Relaxed structures from a DFT study of the reaction AlCl3* → AlCl2* + Cl* on Al-terminated Al3Ti(110) precovered with 8.6 Br per nm²

They can include metastable forms and reference structures, such as a clean host or a free molecule. Learned potentials proposed many of the starting structures, and made any amorphous part.

A slab (Al66Br12Ti18), relaxed in rev-vdW-DF2 with the first 48 atoms held:
96
Lattice="10.842 0 0 -2.7105 12.9145 0 0 0 27.5" pbc="T T F"
Al 1.355 2.152 6
Al 4.066 2.152 6
Al 6.776 2.152 6
Al 9.487 2.152 6
Al -1.355 6.457 6
Al 1.355 6.457 6
Al 4.066 6.457 6
Al 6.776 6.457 6
Al -1.355 10.762 6
Al 1.355 10.762 6
Al 4.066 10.762 6
Al 6.776 10.762 6
Al 0 0 7.355
Ti 2.711 0 7.355
Al 5.421 0 7.355
Ti 8.132 0 7.355
Ti 0 4.305 7.355
Al 2.71 4.305 7.355
Ti 5.421 4.305 7.355
Al 8.132 4.305 7.355
Al 0 8.61 7.355
Ti 2.711 8.61 7.355
Al 5.421 8.61 7.355
Ti 8.131 8.61 7.355
Al 1.355 2.152 8.71
Al 4.066 2.152 8.71
Al 6.776 2.152 8.71
Al 9.487 2.152 8.71
Al -1.355 6.457 8.71
Al 1.355 6.457 8.71
Al 4.066 6.457 8.71
Al 6.776 6.457 8.71
Al -1.355 10.762 8.71
Al 1.355 10.762 8.71
Al 4.066 10.762 8.71
Al 6.776 10.762 8.71
Ti 0 0 10.066
Al 2.711 0 10.066
Ti 5.421 0 10.066
Al 8.132 0 10.066
Al 0 4.305 10.066
Ti 2.71 4.305 10.066
Al 5.421 4.305 10.066
Ti 8.132 4.305 10.066
Ti 0 8.61 10.066
Al 2.711 8.61 10.066
Ti 5.421 8.61 10.066
Al 8.131 8.61 10.066
Al 9.496 2.146 11.395
Al 1.389 2.184 11.442
Al 4.102 2.17 11.357
Al -1.342 6.441 11.408
Al 6.752 6.445 11.36
Al 1.383 6.485 11.357
Al -1.387 10.717 11.416
Al 1.325 10.755 11.391
Al 4.039 10.776 11.358
Al 4.048 6.464 11.523
Al 6.758 10.732 11.514
Al 6.799 2.168 11.562
Ti 8.117 8.545 12.719
Ti 5.414 12.853 12.744
Al 5.414 0.003 12.847
Ti -0.024 4.327 12.826
Ti 5.356 4.341 12.809
Al 5.41 8.521 12.818
Al -0.011 8.646 12.846
Ti 2.716 8.662 12.796
Ti -0.004 12.863 12.801
Al 2.689 4.345 12.859
Al 8.121 4.365 12.907
Al 8.134 12.87 12.871
Al 3.903 2.136 13.914
Al 1.201 6.454 13.942
Al 6.692 6.443 14.042
Al 4.2 10.725 13.982
Al 1.121 2.089 14.083
Al 9.265 2.064 14.051
Al -1.241 10.795 14.136
Al 1.482 10.772 14.11
Al 9.404 6.548 14.176
Al 6.663 11.853 14.865
Al 7.105 0.688 15.056
Br 7.742 9.508 15.147
Al 4.329 5.464 15.212
Br 5.747 2.898 15.258
Br 2.795 7.561 15.394
Br 0.592 3.966 15.568
Br 2.655 0.984 15.765
Br 0.235 10.366 16.218
Br 8.66 2.36 16.423
Br 6.212 6.732 16.441
Br -0.96 6.819 16.477
Br 3.402 12.353 16.779
Br 7.451 12.243 17.023
Br 3.51 4.608 17.234
